First-principles data

According to r²SCAN, a neutral vacancy on the rhodium sublattice (V_Rh) in B2 RhZn (Rh-rich conditions) has a defect formation energy of 1.1 eV.
At the r²SCAN level, a neutral vacancy on the nickel sublattice (V_Ni) in SrNi5P3 (Cmcm) (4a position, fractional coordinates 0, 0, 0, nickel-rich environment) shows a defect formation energy of 0.9 eV.
According to r²SCAN+rVV10, a neutral vacancy on the yttrium sublattice (V_Y) in K3Dy2YTe6 (C2/m) (Y-rich conditions) has a defect formation energy of 7.5 eV.
According to r²SCAN, a neutral S vacancy in YCdInS4 (Imma) (site 8h at 0 0.02 0.25, S-rich) has a defect formation energy of 3.0 eV.